Relaxed structures from a DFT study of S on C's site at the C core of the basal 90° Shockley partial in SiC (P63mc)

They can include metastable forms and reference structures, such as a clean host or a free molecule. Learned potentials proposed many of the starting structures, and made any amorphous part.

The defect in the dipole's cell (C447SSi448), relaxed in r2SCAN:
896
Lattice="19.5304 -20.1947 -1.4829 17.7455 20.1947 1.5496 0 0 12.3107" pbc="T T T"
C 19.092 -17.97 -0.016
Si 20.89 -17.345 -0.007
C 20.979 -15.45 0.007
C 15.687 -15.424 -0.008
Si 17.461 -14.801 0.001
Si 22.773 -14.827 0.017
C 17.499 -12.907 0.018
C 22.814 -12.921 0.033
Si 15.737 -12.276 0.016
Si 21.041 -12.288 0.029
C 10.43 -10.412 0.02
C 15.737 -10.396 0.03
C 21.053 -10.392 0.042
Si 13.964 -9.778 0.029
Si 19.274 -9.761 0.04
C 8.647 -7.949 0.009
C 13.944 -7.899 0.041
Si 10.417 -7.35 0.03
Si 15.7 -7.259 0.05
C 10.406 -5.495 0.045
C 31.808 -5.319 0.031
Si 6.915 -4.863 -0.008
Si 28.179 -4.578 0.037
C 6.972 -3.004 -0.032
C 33.726 -2.813 0.002
C 28.169 -2.603 0.002
Si 5.29 -2.259 -0.05
Si 31.96 -2.151 -0.017
Si 26.388 -12.316 0.052
C 26.399 -10.399 0.055
Si 24.62 -9.75 0.052
C 19.254 -7.865 0.054
C 24.617 -7.833 0.064
C 29.971 -7.828 0.052
Si 21.026 -7.233 0.062
Si 26.4 -7.18 0.066
C 15.649 -5.374 0.068
C 20.974 -5.341 0.079
C 26.384 -5.259 0.079
Si 12.136 -4.815 0.066
Si 17.399 -4.728 0.076
Si 22.743 -4.695 0.089
C 12.071 -2.926 0.098
C 17.286 -2.835 0.094
C 22.629 -2.801 0.118
Si 10.302 -2.398 0.13
Si 15.491 -2.218 0.097
Si 20.805 -2.188 0.107
Si 26.229 -2.077 0.13
C 15.272 -0.332 0.117
C 20.593 -0.304 0.124
Si 18.793 0.324 0.107
Si 13.448 0.28 0.159
Si 24.056 0.369 0.189
C 25.847 -0.221 0.297
C 9.857 -0.565 0.419
C 8.263 -0.551 1.163
C 29.616 -0.195 1.305
Si 31.405 0.386 1.43
Si 18.237 -17.332 1.523
C 18.325 -15.44 1.539
Si 14.833 -14.776 1.533
Si 20.107 -14.812 1.547
Si 7.765 -7.352 1.546
C 7.776 -5.499 1.534
C 4.408 -2.884 1.491
C 30.993 -2.76 1.535
Si 7.869 -2.391 1.468
Si 2.685 -2.216 1.487
Si 34.656 -2.186 1.538
Si 29.206 -2.052 1.502
C 2.872 -0.319 1.468
C 34.861 -0.292 1.503
Si 4.682 0.297 1.456
Si 36.66 0.333 1.525
C 4.913 2.189 1.478
C 31.583 2.275 1.503
Si 6.757 2.778 1.485
Si 33.356 2.882 1.52
Si 28.167 3.022 1.526
C 6.813 4.683 1.516
C 28.18 4.871 1.541
Si 29.95 5.453 1.541
C 12.207 9.777 1.548
Si 10.429 10.436 1.543
C 15.796 12.308 1.534
C 21.094 12.28 1.542
Si 17.579 12.93 1.534
Si 22.864 12.883 1.545
Si 12.239 12.973 1.53
C 17.634 14.822 1.517
C 22.893 14.755 1.53
Si 19.422 15.449 1.518
Si 14.093 15.484 1.51
C 19.532 17.345 1.499
Si 17.79 17.993 1.491
C 23.652 -15.469 1.556
C 14.857 -12.892 1.552
C 20.15 -12.912 1.564
C 25.488 -12.946 1.587
Si 13.092 -12.27 1.551
Si 18.383 -12.283 1.561
Si 23.712 -12.297 1.577
C 13.088 -10.403 1.564
C 18.39 -10.394 1.575
C 23.726 -10.391 1.588
Si 11.314 -9.803 1.561
Si 16.615 -9.765 1.572
Si 21.944 -9.757 1.585
Si 27.291 -9.749 1.597
C 11.302 -7.939 1.567
C 16.592 -7.875 1.586
C 21.93 -7.852 1.599
C 27.296 -7.821 1.602
Si 13.056 -7.296 1.581
Si 18.356 -7.244 1.594
Si 23.709 -7.212 1.605
Si 29.078 -7.173 1.59
C 13.021 -5.421 1.598
C 18.302 -5.356 1.611
C 23.669 -5.313 1.623
C 29.09 -5.238 1.578
Si 9.536 -4.915 1.593
Si 14.757 -4.752 1.609
Si 20.061 -4.716 1.621
Si 30.92 -4.661 1.567
Si 25.448 -4.648 1.628
C 9.548 -3.084 1.639
C 14.658 -2.858 1.631
C 19.946 -2.822 1.641
Si 12.873 -2.259 1.646
Si 18.142 -2.202 1.633
C 17.947 -0.316 1.641
Si 16.142 0.312 1.641
C 10.512 2.085 1.624
C 15.957 2.204 1.62
C 21.259 2.23 1.635
C 26.432 2.391 1.636
Si 12.313 2.771 1.62
Si 17.717 2.84 1.621
Si 22.995 2.878 1.639
C 12.242 4.672 1.588
C 17.625 4.728 1.6
C 22.927 4.762 1.607
Si 8.622 5.288 1.561
Si 14.027 5.333 1.59
Si 19.388 5.367 1.6
Si 24.669 5.433 1.594
C 8.636 7.219 1.553
C 13.995 7.24 1.572
C 19.344 7.259 1.581
C 24.646 7.303 1.577
C 29.955 7.322 1.559
Si 12.206 7.864 1.563
Si 17.563 7.881 1.575
Si 22.872 7.896 1.579
Si 28.182 7.924 1.561
C 17.551 9.771 1.557
C 22.857 9.767 1.565
Si 15.776 10.408 1.55
Si 21.088 10.396 1.559
Si 26.398 10.382 1.567
C 25.356 -2.747 1.665
Si 23.495 -2.158 1.662
C 12.588 -0.375 1.71
C 23.23 -0.279 1.713
Si 21.433 0.339 1.668
Si 10.698 0.186 1.861
Si 26.626 0.545 1.88
Si 7.485 0.208 2.816
Si 28.83 0.55 2.808
C 5.602 -0.36 2.932
C 7.003 -2.977 3.021
Si 5.319 -2.254 3.011
C 32.226 -0.263 2.984
Si 2.038 0.322 3.004
Si 34.022 0.349 3.034
C 7.686 2.106 2.999
C 2.226 2.214 3.014
C 29.008 2.396 3.044
Si 4.044 2.829 3.018
Si 30.766 2.945 3.049
C 16.879 17.361 3.034
C 19.092 -17.969 3.061
Si 20.891 -17.344 3.068
C 15.687 -15.423 3.07
C 20.979 -15.449 3.085
Si 17.461 -14.801 3.079
Si 22.773 -14.827 3.095
C 17.499 -12.907 3.096
C 22.814 -12.922 3.112
Si 15.737 -12.276 3.094
Si 21.041 -12.287 3.107
Si 26.389 -12.317 3.13
C 10.431 -10.413 3.098
C 15.737 -10.396 3.108
C 21.053 -10.392 3.12
C 26.4 -10.399 3.133
Si 13.965 -9.778 3.105
Si 19.274 -9.761 3.117
Si 24.62 -9.75 3.13
C 8.649 -7.952 3.087
C 13.944 -7.9 3.117
C 19.253 -7.865 3.131
C 24.617 -7.833 3.142
C 29.971 -7.827 3.13
Si 10.421 -7.355 3.108
Si 15.701 -7.26 3.126
Si 21.026 -7.233 3.139
Si 26.4 -7.18 3.144
C 10.415 -5.507 3.124
C 15.652 -5.376 3.143
C 31.807 -5.319 3.109
Si 6.929 -4.851 3.059
Si 12.143 -4.819 3.142
Si 28.179 -4.578 3.115
C 33.724 -2.813 3.081
C 28.168 -2.603 3.08
Si 31.959 -2.151 3.061
C 34.198 2.24 3.058
Si 9.555 2.696 3.127
C 9.532 4.629 3.109
C 14.948 4.715 3.133
C 20.284 4.739 3.144
C 25.549 4.834 3.134
C 30.812 4.818 3.075
Si 5.927 5.331 3.057
Si 11.326 5.299 3.12
Si 16.721 5.357 3.134
Si 22.038 5.383 3.141
Si 27.303 5.468 3.091
C 11.314 7.221 3.104
C 16.677 7.254 3.116
C 22 7.269 3.121
C 27.297 7.329 3.099
Si 9.532 7.865 3.092
Si 14.89 7.875 3.108
Si 20.224 7.884 3.117
Si 25.522 7.914 3.112
C 9.537 9.787 3.083
C 14.883 9.773 3.091
C 20.208 9.767 3.101
C 25.512 9.775 3.107
Si 13.105 10.416 3.085
Si 18.438 10.404 3.094
Si 23.738 10.386 3.102
C 13.124 12.327 3.071
C 18.453 12.298 3.076
C 23.737 12.258 3.087
Si 14.916 12.944 3.069
Si 20.229 12.916 3.077
C 14.968 14.839 3.053
C 20.277 14.803 3.061
Si 22.055 15.418 3.064
Si 16.769 15.464 3.053
C 20.974 -5.341 3.157
C 26.384 -5.259 3.157
Si 17.401 -4.729 3.152
Si 22.743 -4.695 3.167
C 12.092 -2.935 3.174
C 17.295 -2.837 3.169
C 22.63 -2.801 3.195
Si 10.325 -2.408 3.202
Si 15.504 -2.219 3.167
Si 20.806 -2.188 3.184
Si 26.229 -2.077 3.207
C 15.307 -0.332 3.176
C 20.594 -0.304 3.201
Si 13.493 0.282 3.198
Si 18.795 0.323 3.181
C 13.272 2.175 3.156
C 18.62 2.216 3.164
C 23.872 2.26 3.185
Si 15.04 2.824 3.154
Si 20.369 2.853 3.168
Si 25.574 2.972 3.172
Si 24.054 0.369 3.267
C 25.846 -0.221 3.376
C 9.924 -0.575 3.472
C 8.33 -0.559 4.227
C 29.615 -0.195 4.383
Si 7.899 -2.386 4.54
C 2.914 -0.319 4.523
Si 4.756 0.289 4.5
Si 31.404 0.386 4.508
C 4.938 2.182 4.544
C 17.977 19.891 4.549
Si 18.237 -17.332 4.599
C 23.656 -15.474 4.628
C 18.325 -15.44 4.616
Si 14.833 -14.776 4.611
Si 20.107 -14.812 4.625
C 14.858 -12.893 4.629
C 20.15 -12.913 4.642
Si 13.093 -12.271 4.628
Si 18.383 -12.283 4.639
C 13.09 -10.404 4.641
Si 11.315 -9.805 4.639
C 11.305 -7.944 4.646
Si 7.766 -7.348 4.62
C 7.78 -5.494 4.606
Si 30.92 -4.661 4.644
C 4.424 -2.877 4.556
C 30.992 -2.76 4.613
Si 2.7 -2.214 4.555
Si 34.656 -2.186 4.615
Si 29.205 -2.052 4.58
C 34.861 -0.292 4.579
Si 36.661 0.333 4.599
C 31.582 2.275 4.581
Si 6.787 2.75 4.555
Si 33.355 2.882 4.598
Si 28.167 3.022 4.604
C 6.825 4.667 4.59
C 28.18 4.871 4.619
Si 8.63 5.286 4.635
Si 29.95 5.452 4.619
C 8.638 7.219 4.63
C 13.999 7.244 4.65
C 29.956 7.322 4.637
Si 12.209 7.866 4.64
Si 28.182 7.924 4.639
C 12.208 9.778 4.626
C 17.551 9.772 4.635
C 22.857 9.767 4.643
Si 10.43 10.437 4.621
Si 15.777 10.408 4.628
Si 21.089 10.397 4.637
Si 26.398 10.381 4.645
C 15.796 12.309 4.611
C 21.097 12.283 4.619
Si 17.58 12.931 4.612
Si 22.869 12.887 4.622
Si 12.239 12.973 4.608
C 17.635 14.822 4.595
C 22.903 14.762 4.605
Si 19.423 15.45 4.596
Si 14.092 15.484 4.588
C 19.533 17.345 4.577
Si 17.792 17.994 4.57
C 25.49 -12.951 4.662
Si 23.713 -12.299 4.654
C 18.39 -10.394 4.653
C 23.727 -10.392 4.665
Si 16.616 -9.765 4.65
Si 21.944 -9.757 4.663
Si 27.292 -9.75 4.674
C 16.592 -7.876 4.664
C 21.93 -7.853 4.676
C 27.296 -7.822 4.68
Si 13.058 -7.299 4.657
Si 18.356 -7.245 4.672
Si 23.709 -7.212 4.683
Si 29.078 -7.173 4.668
C 13.029 -5.427 4.674
C 18.303 -5.357 4.689
C 23.668 -5.313 4.701
C 29.09 -5.238 4.656
Si 9.544 -4.915 4.664
Si 14.764 -4.755 4.684
Si 20.062 -4.716 4.698
Si 25.448 -4.648 4.706
C 9.567 -3.091 4.709
C 14.679 -2.863 4.705
C 19.948 -2.823 4.719
C 25.355 -2.747 4.743
Si 12.902 -2.261 4.71
Si 18.145 -2.203 4.71
Si 23.494 -2.158 4.74
C 12.696 -0.372 4.735
C 17.954 -0.317 4.718
Si 16.153 0.311 4.712
Si 21.43 0.338 4.747
C 10.552 2.096 4.677
C 15.959 2.204 4.697
C 21.257 2.229 4.713
C 26.432 2.391 4.714
Si 12.333 2.783 4.685
Si 17.718 2.841 4.698
Si 22.994 2.877 4.717
C 12.255 4.682 4.663
C 17.626 4.729 4.677
C 22.927 4.762 4.685
Si 14.035 5.339 4.666
Si 19.389 5.367 4.678
Si 24.668 5.433 4.672
C 19.345 7.259 4.658
C 24.646 7.303 4.655
Si 17.564 7.882 4.652
Si 22.872 7.895 4.657
C 23.227 -0.28 4.791
Si 10.852 0.195 4.829
Si 26.626 0.545 4.958
Si 7.598 0.182 5.947
Si 28.83 0.55 5.887
C 5.613 -0.362 6.003
C 19.095 -17.971 6.136
Si 20.895 -17.348 6.141
C 15.687 -15.424 6.148
Si 6.931 -4.845 6.13
C 7.011 -2.974 6.09
Si 5.327 -2.245 6.081
Si 31.959 -2.15 6.139
C 32.226 -0.263 6.061
Si 2.05 0.319 6.062
Si 34.023 0.349 6.111
C 7.722 2.095 6.083
C 2.232 2.212 6.083
C 34.198 2.24 6.136
C 29.008 2.396 6.122
Si 4.053 2.821 6.085
Si 30.766 2.945 6.127
Si 5.932 5.323 6.127
C 13.124 12.327 6.149
Si 14.916 12.944 6.147
C 14.968 14.839 6.13
C 20.282 14.805 6.137
Si 22.063 15.424 6.136
Si 16.769 15.464 6.13
C 16.879 17.36 6.11
C 20.981 -15.453 6.16
Si 17.461 -14.802 6.157
Si 22.775 -14.831 6.169
C 17.499 -12.908 6.174
C 22.815 -12.924 6.188
Si 15.737 -12.276 6.172
Si 21.042 -12.289 6.184
Si 26.39 -12.321 6.205
C 10.431 -10.412 6.177
C 15.738 -10.396 6.186
C 21.053 -10.393 6.198
C 26.401 -10.401 6.21
Si 13.965 -9.779 6.183
Si 19.274 -9.762 6.195
Si 24.621 -9.752 6.207
C 8.649 -7.949 6.164
C 13.945 -7.901 6.196
C 19.253 -7.865 6.21
C 24.617 -7.834 6.219
C 29.971 -7.828 6.208
Si 10.422 -7.356 6.184
Si 15.701 -7.261 6.205
Si 21.026 -7.233 6.217
Si 26.4 -7.18 6.222
C 10.42 -5.509 6.198
C 15.654 -5.377 6.222
C 20.973 -5.341 6.235
C 26.384 -5.259 6.235
C 31.807 -5.319 6.186
Si 12.151 -4.82 6.213
Si 17.404 -4.73 6.23
Si 22.743 -4.695 6.245
Si 28.178 -4.578 6.192
C 12.111 -2.946 6.241
C 17.299 -2.838 6.249
C 33.725 -2.813 6.158
C 28.168 -2.603 6.158
Si 10.354 -2.361 6.235
Si 15.512 -2.221 6.245
C 13.277 2.177 6.235
C 18.617 2.215 6.244
Si 9.575 2.694 6.178
Si 15.046 2.826 6.232
Si 20.367 2.852 6.247
C 9.542 4.628 6.18
C 14.951 4.717 6.211
C 20.283 4.738 6.222
C 25.549 4.834 6.212
C 30.812 4.818 6.153
Si 11.331 5.303 6.193
Si 16.723 5.358 6.212
Si 22.037 5.383 6.219
Si 27.303 5.469 6.168
C 11.316 7.223 6.18
C 16.678 7.255 6.193
C 22 7.268 6.199
C 27.297 7.329 6.177
Si 9.533 7.863 6.169
Si 14.891 7.877 6.186
Si 20.224 7.885 6.195
Si 25.522 7.914 6.19
C 9.538 9.786 6.161
C 14.884 9.774 6.17
C 20.208 9.768 6.178
C 25.512 9.774 6.185
Si 13.105 10.416 6.163
Si 18.439 10.404 6.171
Si 23.738 10.387 6.179
C 18.455 12.299 6.154
C 23.739 12.26 6.164
Si 20.231 12.918 6.154
C 22.628 -2.801 6.274
Si 20.804 -2.188 6.263
Si 26.228 -2.077 6.285
C 10.189 -0.544 6.328
C 15.326 -0.334 6.257
C 20.59 -0.305 6.282
Si 13.53 0.282 6.257
Si 18.788 0.323 6.264
Si 24.053 0.369 6.345
C 23.872 2.26 6.263
Si 25.573 2.972 6.25
C 25.845 -0.221 6.453
C 29.616 -0.195 7.461
C 4.42 -2.879 7.628
Si 2.696 -2.215 7.627
C 7.91 -0.562 7.568
C 2.891 -0.321 7.591
Si 4.72 0.281 7.554
Si 31.404 0.386 7.586
C 4.934 2.175 7.616
Si 6.784 2.747 7.624
C 19.538 17.346 7.646
Si 17.796 17.994 7.642
C 17.985 19.89 7.615
Si 18.24 -17.334 7.676
C 23.655 -15.477 7.705
C 18.326 -15.442 7.693
Si 14.833 -14.775 7.689
Si 20.109 -14.814 7.701
C 25.489 -12.951 7.737
C 14.857 -12.892 7.707
C 20.151 -12.914 7.719
Si 13.092 -12.269 7.706
Si 18.384 -12.284 7.716
Si 23.713 -12.299 7.73
C 13.089 -10.402 7.72
C 18.39 -10.395 7.73
C 23.727 -10.393 7.742
Si 11.314 -9.802 7.719
Si 16.616 -9.765 7.728
Si 21.944 -9.757 7.74
C 11.303 -7.938 7.728
C 16.591 -7.875 7.743
Si 7.764 -7.348 7.696
Si 13.059 -7.301 7.736
Si 29.078 -7.173 7.746
C 7.773 -5.492 7.684
C 29.09 -5.238 7.733
Si 9.532 -4.914 7.716
Si 30.92 -4.661 7.722
C 9.541 -3.069 7.738
C 30.993 -2.76 7.69
Si 7.834 -2.389 7.653
Si 34.658 -2.186 7.691
Si 29.205 -2.052 7.658
C 34.865 -0.292 7.654
Si 10.963 0.276 7.664
Si 36.667 0.332 7.672
C 10.565 2.122 7.742
C 31.583 2.275 7.659
Si 33.356 2.882 7.676
Si 28.167 3.022 7.681
C 6.824 4.664 7.663
C 12.258 4.691 7.741
C 28.18 4.871 7.697
Si 8.631 5.276 7.707
Si 14.038 5.344 7.744
Si 24.668 5.433 7.75
Si 29.949 5.453 7.696
C 8.639 7.212 7.707
C 14 7.246 7.727
C 19.344 7.259 7.736
C 24.646 7.303 7.733
C 29.956 7.322 7.714
Si 12.208 7.864 7.719
Si 17.564 7.882 7.73
Si 22.872 7.896 7.734
Si 28.182 7.924 7.717
C 12.208 9.777 7.705
C 17.551 9.772 7.713
C 22.857 9.767 7.72
Si 10.43 10.436 7.699
Si 15.777 10.409 7.706
Si 21.089 10.398 7.714
Si 26.398 10.383 7.722
C 15.797 12.309 7.689
C 21.098 12.284 7.697
Si 17.581 12.931 7.689
Si 22.87 12.89 7.698
Si 12.239 12.973 7.686
C 17.636 14.822 7.671
C 22.905 14.766 7.68
Si 14.092 15.484 7.665
Si 19.426 15.451 7.67
Si 27.292 -9.751 7.751
C 21.93 -7.853 7.754
C 27.296 -7.822 7.757
Si 18.356 -7.244 7.751
Si 23.709 -7.213 7.761
C 13.03 -5.429 7.752
C 18.301 -5.356 7.769
C 23.668 -5.313 7.779
Si 14.766 -4.755 7.762
Si 20.061 -4.716 7.777
Si 25.448 -4.648 7.784
C 14.678 -2.862 7.784
C 19.945 -2.822 7.799
C 25.355 -2.748 7.821
Si 12.905 -2.264 7.772
Si 18.141 -2.203 7.793
Si 23.494 -2.158 7.818
C 12.723 -0.37 7.82
C 17.942 -0.317 7.806
Si 16.136 0.31 7.807
Si 21.43 0.338 7.826
C 15.953 2.203 7.782
C 21.257 2.229 7.791
C 26.432 2.391 7.791
Si 12.346 2.805 7.765
Si 17.715 2.839 7.779
Si 22.994 2.877 7.795
C 17.625 4.728 7.756
C 22.927 4.762 7.762
Si 19.388 5.367 7.756
C 23.227 -0.279 7.869
Si 26.626 0.545 8.035
Si 28.83 0.55 8.964
C 5.45 -0.364 9.126
C 32.228 -0.263 9.138
Si 7.275 0.214 9.094
Si 2.043 0.316 9.142
C 19.095 -17.972 9.214
Si 20.894 -17.349 9.221
C 20.981 -15.453 9.238
C 15.688 -15.424 9.225
Si 17.462 -14.802 9.234
Si 22.775 -14.83 9.246
Si 15.737 -12.276 9.249
C 8.647 -7.944 9.242
Si 6.918 -4.86 9.216
C 6.975 -3.006 9.187
C 33.726 -2.813 9.235
C 28.168 -2.603 9.235
Si 5.29 -2.261 9.173
Si 31.96 -2.151 9.216
Si 34.026 0.349 9.187
C 7.659 2.096 9.18
C 2.231 2.209 9.161
C 34.2 2.239 9.213
C 29.008 2.396 9.199
Si 4.049 2.817 9.161
Si 30.766 2.945 9.204
C 30.812 4.818 9.231
Si 5.93 5.325 9.201
Si 27.303 5.469 9.246
Si 9.531 7.861 9.246
C 9.537 9.784 9.238
C 14.883 9.773 9.248
Si 13.105 10.416 9.241
Si 18.438 10.404 9.249
C 13.124 12.327 9.227
C 18.454 12.299 9.231
C 23.738 12.261 9.242
Si 14.916 12.944 9.225
Si 20.23 12.918 9.232
C 14.969 14.839 9.207
C 20.281 14.805 9.213
Si 22.061 15.422 9.212
Si 16.77 15.464 9.206
C 16.882 17.361 9.185
C 17.499 -12.908 9.251
C 22.815 -12.924 9.265
Si 21.042 -12.289 9.261
Si 26.389 -12.32 9.282
C 10.429 -10.411 9.254
C 15.737 -10.396 9.264
C 21.053 -10.393 9.275
C 26.4 -10.401 9.287
Si 13.965 -9.778 9.262
Si 19.274 -9.762 9.273
Si 24.62 -9.751 9.285
C 13.944 -7.899 9.276
C 19.253 -7.865 9.288
C 24.617 -7.834 9.297
C 29.971 -7.828 9.285
Si 10.417 -7.344 9.263
Si 15.7 -7.259 9.284
Si 21.026 -7.233 9.295
Si 26.4 -7.181 9.299
C 10.407 -5.48 9.277
C 15.651 -5.374 9.303
C 20.973 -5.341 9.313
C 26.384 -5.259 9.312
C 31.808 -5.319 9.264
Si 12.158 -4.835 9.291
Si 17.4 -4.728 9.31
Si 22.743 -4.695 9.323
Si 28.179 -4.578 9.27
C 12.111 -2.942 9.316
C 17.289 -2.835 9.33
Si 10.336 -2.586 9.299
Si 15.496 -2.217 9.332
Si 20.804 -2.188 9.342
Si 18.788 0.323 9.345
C 13.258 2.179 9.325
C 18.617 2.216 9.322
C 23.872 2.26 9.34
Si 9.544 2.663 9.266
Si 15.037 2.823 9.317
Si 20.367 2.852 9.325
Si 25.574 2.972 9.328
C 9.533 4.606 9.261
C 14.946 4.713 9.29
C 20.283 4.738 9.3
C 25.549 4.834 9.29
Si 11.325 5.294 9.273
Si 16.72 5.356 9.291
Si 22.037 5.383 9.297
C 11.312 7.217 9.258
C 16.677 7.253 9.271
C 22 7.269 9.276
C 27.297 7.33 9.255
Si 14.89 7.876 9.265
Si 20.224 7.885 9.272
Si 25.522 7.916 9.268
C 20.208 9.767 9.255
C 25.512 9.777 9.262
Si 23.738 10.388 9.257
C 22.628 -2.801 9.352
Si 26.229 -2.077 9.363
S 9.896 -0.461 9.378
C 15.281 -0.331 9.359
C 20.59 -0.304 9.36
Si 13.461 0.289 9.382
Si 24.055 0.369 9.422
C 25.846 -0.221 9.531
C 29.617 -0.195 10.538
C 7.81 -0.568 10.616
C 4.406 -2.883 10.722
Si 7.796 -2.39 10.732
Si 2.683 -2.217 10.716
Si 29.206 -2.052 10.735
C 2.858 -0.322 10.696
C 34.864 -0.293 10.733
Si 4.66 0.288 10.685
Si 31.406 0.386 10.663
C 4.913 2.18 10.707
C 31.583 2.275 10.736
Si 6.756 2.772 10.715
C 6.813 4.678 10.745
C 17.636 14.822 10.749
Si 14.093 15.484 10.743
Si 19.425 15.45 10.748
C 19.537 17.346 10.724
Si 17.795 17.994 10.719
C 17.981 19.889 10.695
Si 18.239 -17.334 10.755
C 23.651 -15.47 10.787
C 18.326 -15.441 10.771
Si 14.833 -14.775 10.766
Si 20.109 -14.814 10.779
C 14.857 -12.892 10.785
C 20.151 -12.914 10.796
C 25.487 -12.945 10.818
Si 13.092 -12.269 10.784
Si 18.384 -12.284 10.794
Si 23.711 -12.297 10.809
C 13.088 -10.402 10.797
C 18.39 -10.394 10.808
C 23.726 -10.391 10.82
Si 11.313 -9.801 10.794
Si 16.616 -9.765 10.806
Si 21.944 -9.757 10.818
Si 27.291 -9.751 10.829
C 11.301 -7.935 10.801
C 16.591 -7.875 10.821
C 21.93 -7.853 10.832
C 27.296 -7.822 10.835
Si 7.764 -7.349 10.778
Si 13.056 -7.298 10.816
Si 18.356 -7.244 10.828
Si 23.709 -7.212 10.838
Si 29.078 -7.173 10.823
C 7.77 -5.493 10.769
C 13.022 -5.422 10.836
C 18.301 -5.356 10.846
C 29.09 -5.238 10.811
Si 9.523 -4.904 10.827
Si 14.758 -4.751 10.844
Si 30.921 -4.662 10.8
C 30.993 -2.76 10.767
Si 34.658 -2.186 10.769
Si 36.665 0.331 10.752
Si 33.357 2.882 10.753
Si 28.167 3.022 10.759
C 12.242 4.675 10.822
C 17.624 4.728 10.834
C 22.927 4.762 10.84
C 28.18 4.871 10.774
Si 8.624 5.277 10.787
Si 14.029 5.335 10.824
Si 19.388 5.367 10.834
Si 24.668 5.433 10.827
Si 29.949 5.453 10.774
C 8.638 7.211 10.783
C 13.995 7.24 10.805
C 19.344 7.258 10.814
C 24.646 7.303 10.81
C 29.955 7.323 10.792
Si 12.205 7.862 10.797
Si 17.563 7.881 10.808
Si 22.872 7.896 10.812
Si 28.181 7.925 10.795
C 12.207 9.775 10.782
C 17.551 9.771 10.79
C 22.857 9.768 10.798
Si 10.429 10.435 10.776
Si 15.777 10.408 10.784
Si 21.088 10.397 10.792
Si 26.398 10.385 10.8
C 15.797 12.309 10.767
C 21.095 12.281 10.775
Si 17.58 12.931 10.766
Si 22.865 12.885 10.777
Si 12.239 12.973 10.763
C 22.895 14.757 10.76
C 23.669 -5.313 10.856
Si 20.06 -4.715 10.855
Si 25.448 -4.648 10.861
C 9.524 -3.042 10.86
C 14.653 -2.855 10.866
C 19.944 -2.822 10.876
C 25.356 -2.747 10.898
Si 12.867 -2.261 10.883
Si 18.138 -2.201 10.871
Si 23.495 -2.158 10.895
C 17.939 -0.315 10.883
C 23.229 -0.279 10.946
Si 16.13 0.311 10.887
Si 21.432 0.339 10.903
C 10.511 2.1 10.872
C 15.952 2.204 10.86
C 21.258 2.23 10.868
C 26.432 2.391 10.869
Si 12.319 2.781 10.856
Si 17.715 2.84 10.857
Si 22.995 2.878 10.872
C 12.576 -0.374 10.951
Si 26.627 0.545 11.112
Si 10.739 0.252 11.195
Si 28.831 0.55 12.041
Si 7.298 0.224 12.145
C 5.477 -0.358 12.228
C 32.228 -0.263 12.216
Si 2.028 0.319 12.238
C 2.223 2.212 12.246
Si 4.039 2.827 12.249
Si 34.025 0.349 12.266
C 7.642 2.113 12.255
C 34.199 2.239 12.291
C 29.008 2.396 12.277
Si 30.766 2.945 12.281
C 9.522 4.623 12.346
C 30.812 4.818 12.308
Si 5.925 5.334 12.285
Si 27.303 5.469 12.324
C 11.311 7.217 12.337
C 16.675 7.253 12.349
C 27.297 7.33 12.332
Si 9.53 7.861 12.324
Si 14.888 7.873 12.342
Si 20.224 7.884 12.35
Si 25.522 7.915 12.345
C 9.537 9.785 12.315
C 14.883 9.772 12.325
C 20.207 9.767 12.333
C 25.512 9.776 12.339
Si 13.105 10.415 12.318
Si 18.438 10.403 12.327
Si 23.738 10.387 12.335
C 13.124 12.327 12.304
C 18.453 12.298 12.309
C 23.737 12.26 12.32
Si 14.916 12.944 12.302
Si 20.228 12.916 12.31
C 14.969 14.839 12.285
C 20.276 14.803 12.293
Si 22.055 15.417 12.295
Si 16.77 15.464 12.285
C 16.882 17.361 12.264
C 13.256 2.171 12.401
C 18.619 2.216 12.398
C 23.873 2.26 12.418
Si 9.518 2.693 12.375
Si 15.034 2.821 12.393
Si 20.369 2.853 12.401
Si 25.574 2.972 12.405
C 14.943 4.711 12.367
C 20.284 4.739 12.377
C 25.549 4.834 12.367
Si 11.32 5.294 12.355
Si 16.718 5.355 12.368
Si 22.038 5.383 12.374
C 22 7.269 12.354
C 17.972 19.889 13.782
